Calculations on F_O in amorphous In-Ga-Zn-O (In:Ga:Zn = 2:2:1) with DD-PBE0 (remark: a learned potential made the glass; not checked against measurements; a lower hop is often missed; one hop doesn't show how mobile it is) yield a site-to-site σ of the lowest single-hop barrier, F moving in charge state +1 of 0.47 eV.

With r²SCAN, we obtain for F in an interstitial position (F_i) in low quartz (SiO2) (M_tot = 1 μ_B at q = 0, M_tot = 0 μ_B at q = -1) (remark: such energies were too low in their lab check) a vertical emission energy for recombination of a conduction band electron with the defect in charge state 0 of 3.77 eV and a vertical valence-band-to-defect transition energy, initial charge 0 of 2.84 eV.

Calculations on the gas-phase reaction Hf(N(CH3)2)4 + C6H5OH → Hf(OC6H5)(N(CH3)2)3 + HN(CH3)2 (second reactant: a molecular model of a phenolic hydroxyl; surface modeled: an oxidised carbon mask, or a resist) with r2SCAN-D4//ωB97X-D3(BJ) (remark: not checked against measurements) yield a 298 K reaction enthalpy of -80.6 kJ/mol.

With r²SCAN, we obtain for O_i in the interfacial region of HfO2 on Ge(001) (1.1 Å into the Ge from interface 1, the upper (001) face of Ge against HfO2, bonded to 2 Ge at charge +2, bonded to 1 Ge + 1 Hf at charge -2, Fermi level at the VBM of Ge, against O2 molecules) (remark: one site in one model; includes a wider rearrangement of the stack; not converged with the cell's size; not checked against measurements) a formation energy, charge state +2 of -3.05 eV, a formation energy, charge state +1 of -2.49 eV and a formation energy, charge state 0 of -2.79 eV.

With HSE, we obtain for a Sc atom occupying a Cu lattice site (Sc_Cu) in cuprite Cu2O a minimum Sc–O interatomic distance in charge state +2 of 1.98 angstrom, a distance of the Sc atom from the lattice site, charge +2 of 1.24 angstrom, a minimum Sc–O interatomic distance in charge state +1 of 2.00 angstrom, a distance of the Sc atom from the lattice site, charge +1 of 1.21 angstrom, a minimum Sc–O interatomic distance in charge state 0 of 2.00 angstrom and a distance of the Sc atom from the lattice site, charge 0 of 1.18 angstrom.

Calculations on a Zn atom (bonded to 3 O at 1.84 to 1.90 Å) in amorphous indium gallium zinc oxide with an atomic ratio of In:Ga:Zn = 1:3:6 (non-defective cell, melt-quench realization 7) with LAK on r2SCAN geometries (remark: such values missed their lab check; a learned potential made the glass) yield a C_Q(⁶⁷Zn) of 60.9 MHz.

With HSE06 on r2SCAN geometries, we obtain for an O atom (bonded to 1 In, 1 Ga and 1 Zn; 1.76 Å from the defect) at interstitial H (charge +1; as a hydroxyl; nearest metals Ga at 2.3 Å, In at 2.5 Å, Zn at 2.5 Å, In at 2.8 Å and In at 3.4 Å) in InGaZnO4 in the amorphous phase (remark: such values missed their lab check; a learned potential made the glass; includes a lasting rearrangement of the glass) a C_Q (e²qQ/h) of ¹⁷O of 4.06 MHz.

With r2SCAN molecular dynamics, we obtain for the recoil ejection of Cu from the surface of clean Cu(111) + 4.6 O/nm² (Cu launched straight out along the surface normal, E_recoil = 6.947 eV, 9×Cu-Cu + 1×Cu-O bonds, 1.10 Å under the highest atom, A = 0.66 nm², T = 0 K, one run) a net upward shift of the copper atom 104.3 fs into the trajectory of 3.54 angstrom and a net upward shift of the copper atom 134.3 fs into the trajectory of 4.03 angstrom.

With r2SCAN ΔSCF, we obtain for an In atom (with a share of the trapped electrons; neighbours O at 2.16, 2.22, 2.27 and 2.33 Å; nearest metal In at 2.83 Å; 3.34 Å from the defect) at interstitial H (charge -1; as a hydroxyl; nearest metals In at 2.5 Å, In at 2.6 Å, In at 2.8 Å, In at 2.8 Å and In at 3.0 Å) in amorphous In2O3 (remark: not checked against measurements; a learned potential made the glass; it may ionize in a larger cell; metals trap two of the electrons, and in HSE06 such forms are almost never as stable as charge +1; includes a lasting rearrangement of the glass; without the cell's charged background, about 0.2 eV higher per unit of positive charge) an In 3d BE shift vs. mean In BE of the defect-free film of -0.30 eV.

Calculations on a Zn atom (bonded to 4 O; 3.70 Å from the defect) at an O vacancy (charge 0; the missing O was bonded to 2 Ga and 1 Zn; nearest metals Zn at 1.5 Å, Ga at 1.6 Å, Ga at 2.5 Å, Zn at 3.0 Å and Ga at 3.3 Å) in a-Ga-Zn-O (cation ratio Ga:Zn = 1:1) with HSE06 on r2SCAN geometries (remark: such values missed their lab check; a learned potential made the glass) yield a C_Q(⁶⁷Zn) of 19.7 MHz.

With r2SCAN+rVV10, we obtain for the initially bare monoclinic WO3 (001) surface at a HF coverage of 2.8 nm⁻² (1.08 nm^2 surface supercell) (remark: from a provisional projection) a mean ICOHP in the starting surface of the tungsten–oxygen back bonds that remain intact, surface W subsequently bonded to 1 added F of -7.01 eV and an avg. ICOHP (W–O back bonds, intact), after modification, surface W bound to 1 added F of -7.02 eV.

With DD-PBE0 on HSE06 geometries, we obtain for a Fe–S defect pair (Fe_Ga–S_N) in GaN (charge 0, spin 2, about Cs symmetry, nucleus: Ga with 4 N at 1.90 to 1.97 Å, 3.27 Å from the atom with the most spin, mean of 2 alike) a ⁶⁹Ga quadrupole coupling constant of -13.9 MHz and an integrated spin magnetization in the atom's Voronoi volume of 0.006 electrons.

With RPBE//rev-vdW-DF2, we obtain for MoCl5 adsorbed on Si-terminated tetragonal MoSi2(112) precovered with 3.2 N(CH3)2 per nm² (1.24 nm² cell) (remark: the same calculation in rev-vdW-DF2 missed its lab check on clean surfaces) an adsorption energy E_ads (negative = bound) of 0.18 eV.

With r²SCAN, we obtain for F solute at the Σ5(210)[001] STGB in bcc Mo (1 solute atom per 0.89 nm²) (remark: only its sign was checked against measurements) a ΔW_sep per solute atom (Rice-Wang), as-cleaved solute site, negative for embrittlement of -3.10 eV and an areal change in separation energy caused by the solute, with no solute rearrangement to other sites on the fracture surface of -0.56 J/m2.

With r2SCAN-D4//ωB97X-D3(BJ), we obtain for the gas-phase proton-transfer reaction Ta(CH3O)2Br3 + CH3OH → Ta(CH3O)3Br2 + HBr (remark: the same calculation in ωB97M-V missed its lab check on transition metals' reaction enthalpies) a 298 K reaction enthalpy of -10.8 kJ/mol.

Calculations on the band of the O-H stretch of OH bonded to Ga (2 modes per cell) at the reacting site after the step O-H* + MoO2Cl2 → O-MoO2Cl* + HCl on GaAs(110) surface with each top-layer Ga capped by one OH and each top-layer As by one H (supercell cross-section 1.4 nm²) with GGA-PBEsol (remark: the product may have lower forms) yield an ω_harm (intensity-weighted mean) of 3678 cm^-1.